Calculated properties

1. AgZn3(11-20) in P-6m2, 5.7 Å thick layer: DFT (PBE) (remark: doubtful) density of states within about 0.2 eV of the Fermi energy 0.373 states/eV per atom
2. FeCo2Ni3 in P4mm, (110) surface, 5.2 Å film: DFT (PBEsol) density of states within about 0.2 eV of the Fermi energy 1.407 states/eV per atom, spin polarization around the Fermi energy -73.22 %, largest local spin magnetic moment μ_spin 2.900 μB
3. Pd in Fm-3m, (001) surface, 21.3 Å film: rVV10 density of states within about 0.2 eV of the Fermi energy 2.146 states/eV per atom
4. MoReS4 in Pm: DFT-LDA density of states within about 0.2 eV of the Fermi energy 0.459 states/eV per atom
5. IrCoCdSi(110) in P4mm, 4.0 Å thick layer: r2SCAN meta-GGA density of states within about 0.2 eV of the Fermi energy 0.530 states/eV per atom, spin polarization around the Fermi energy -18.72 %, largest local spin magnetic moment μ_spin 1.647 μB
6. ordered NiGe0.5Si0.5 in Pmc21: RPBE density of states within about 0.2 eV of the Fermi energy 0.275 states/eV per atom
7. ZrGa2-type TiAl2(010), 12.2 Å thick layer: r2SCAN meta-GGA density of states within about 0.2 eV of the Fermi energy 0.441 states/eV per atom
8. Fe(111) in Fm-3m, 13.8 Å thick layer: DFT (PBE) (remark: doubtful) density of states within about 0.2 eV of the Fermi energy 1.810 states/eV per atom
9. TaWMo in Fmm2, (100) surface, 6.4 Å film: revPBE density of states within about 0.2 eV of the Fermi energy 1.310 states/eV per atom
10. MnP-type NiSi(001) in Pnma, 11.0 Å thick layer: DFT (PBE) density of states within about 0.2 eV of the Fermi energy 0.379 states/eV per atom
11. RhPbBi(010) in Ima2, 6.7 Å thick layer: DFT (PBEsol) density of states within about 0.2 eV of the Fermi energy 0.426 states/eV per atom
12. CaC2 in Cmcm: rSCAN density of states within about 0.2 eV of the Fermi energy 0.181 states/eV per atom
13. ZnAg3(0001) in P63/mmc, 4.6 Å thick layer: WC (remark: doubtful) density of states within about 0.2 eV of the Fermi energy 0.406 states/eV per atom
14. L11 NiCu in R-3m: DFT-LDA (remark: doubtful) density of states within about 0.2 eV of the Fermi energy 0.796 states/eV per atom
15. Fe3Co in Pmma, (100) surface, 5.9 Å film: DFT (PBEsol) density of states within about 0.2 eV of the Fermi energy 0.900 states/eV per atom, spin polarization around the Fermi energy -49.06 %, largest local spin magnetic moment μ_spin 2.722 μB
16. InAlNSb(11-20) in R3m, 5.8 Å thick layer: DFT (PBE) (remark: doubtful) density of states within about 0.2 eV of the Fermi energy 0.157 states/eV per atom
17. B2 NiAl(110), 12.0 Å thick layer: DFT (PBE) (remark: doubtful: the k-mesh, or the interpolation on it, may be too coarse) density of states within about 0.2 eV of the Fermi energy 0.449 states/eV per atom
18. RuCuAl4(100) in I422, 6.0 Å thick layer: vdW-DF-cx density of states within about 0.2 eV of the Fermi energy 0.667 states/eV per atom
19. HfSnS2Se2 in Cm, freestanding sheet, 2-layer-thick film: DFT (PBEsol) density of states within about 0.2 eV of the Fermi energy 0.180 states/eV per atom
20. Mg2ZnSi2 in P2/c: DFT (PBE) density of states within about 0.2 eV of the Fermi energy 0.247 states/eV per atom
21. Nb4N5(001) in I4/m, 8.6 Å thick layer: DFT (PBE) density of states within about 0.2 eV of the Fermi energy 0.386 states/eV per atom
22. TiMo(110) in C2/m, 9.8 Å thick layer: DFT (PBE) density of states within about 0.2 eV of the Fermi energy 1.196 states/eV per atom
23. WMoSi4 in C2/m: revPBE density of states within about 0.2 eV of the Fermi energy 0.085 states/eV per atom
24. CoGa, (110) film, about 12 Å thick, with Hf for the outermost Ga: DFT (PBE) density of states within about 0.2 eV of the Fermi energy 0.644 states/eV per atom, spin polarization around the Fermi energy -3.15 %